DFT results

r²SCAN run on tetragonal Co2Pt3 [I4/mmm] finished: average volume of cobalt atoms by Bader partitioning = 9.8 Å^3, average volume of platinum atoms by Bader partitioning = 16.4 Å^3
r²SCAN run on orthorhombic CuGeIrS4 [Imma] finished: average volume of copper atoms by Bader partitioning = 14.3 Å^3, average volume of germanium atoms by Bader partitioning = 11.1 Å^3, average volume of iridium atoms by Bader partitioning = 15.3 Å^3, average volume of sulfur atoms by Bader partitioning = 20.3 Å^3